LiIn2S3I in Cm by r2SCAN+rVV10 -> effective mass of holes in the b direction 0.35 mₑ, effective mass of holes at 5° to the c-axis 6.9 mₑ, hole effective mass m_h* at 5° from the (100) normal 21 mₑ
Cu(NH3)2Br in C2/c by r2SCAN+rVV10 -> hole effective mass along c 0.46 mₑ, effective hole mass m_h along the reciprocal axis a* 2.5 mₑ
KBi(C2O4)2·5H2O in Fdd2 by r2SCAN+rVV10 -> hole effective mass along c 2.0 mₑ, effective mass of holes in the b direction 2.2 mₑ, hole effective mass along the a axis 7.8 mₑ
RuBr3Cl in Cmcm by r2SCAN+rVV10 -> hole effective mass along c 1.5 mₑ, hole effective mass along the a axis 11 mₑ, effective mass of holes in the b direction 19 mₑ
strontium vanadate chlorapatite (Sr5V3O12Cl) by DFT (r2SCAN) -> hole effective mass in the ab plane 13 mₑ, hole effective mass along c 48 mₑ
C11H15N5O6 in P2_1 by r2SCAN+rVV10 -> hole effective mass along the a axis 4.6 mₑ, effective mass of holes in the b direction 12 mₑ
sodium hexachlorotitanate(III) (Na3TiCl6) in P2_1/c by r2SCAN+U -> valence-band hole effective mass at an angle of 3° to a 5.4 mₑ, effective mass of holes in the b direction 13 mₑ
Na2SnF4 in C2/c by DFT (r2SCAN) -> m* of holes at 5° from the normal to (001) 3.8 mₑ, valence-band hole effective mass at an angle of 5° to a 8.8 mₑ, effective mass of holes in the b direction 10 mₑ